DFT results

PET-OMat-S (machine-learned potential) gives Mg2TiSiO6 (R3) (+1.2% uniaxial strain along [11-20]) a volume of 9.6 Å³/atom. r²SCAN predicts that trigonal ZnMn2Te3 (P-3m1, no. 164) has a density of states within about 0.4 eV of the Fermi level of 0.096 states/eV per atom and a largest spin moment on one atom of 4.324 μB. PBEsol predicts that AgInSnO4 (Pmc21) has a volume of 13.0 Å³/atom. PBE+D3(BJ) gives monoclinic AgGaSSe (Pm, no. 6) a formation energy of -0.31 eV/atom.